DFT results

4H-SiC (P63mc), S on C's site next to a vacancy of Si, 4H polytype, charge -1, spin 1/2, on the hexagonal site of C and the quasi-cubic site of Si, about C1 symmetry, nucleus: C with 4 Si at 1.87 to 1.91 Å, 2.91 Å from the atom with the most spin by PBEsol on HSE06 geometries => isotropic HFCC for ¹³C 12.6 MHz, ¹³C anisotropic hyperfine parameter b (A∥ = a + 2b) 4.81 MHz, Voronoi spin population of the atom 0.044 electrons
diamond (carbon), substitutional tungsten impurity, charge -1, spin 1/2, about D2d symmetry, nucleus: C with 4 C at 1.53 to 1.55 Å, 4.38 Å from the atom with the most spin, mean of 4 alike by HSE06 => isotropic HFCC for ¹³C 3.40 MHz, ¹³C anisotropic hyperfine parameter b (A∥ = a + 2b) 0.25 MHz, Voronoi spin population of the atom 0.001 electrons